First-principles data

* lutetium aluminum gallium oxide (Lu<sub>2</sub>AlGaO<sub>6</sub>) in R3: PBE+D3 (remark: doubtful: it includes the strain energy of another functional's geometry) energy of mixing from LuAlO3 and LuGaO3 in the R32 structure -3.003 meV/atom